With PBEsol, we obtain for Sc4RuCu2Zn (No. 166) a calculated electronic band gap of 0.00 eV.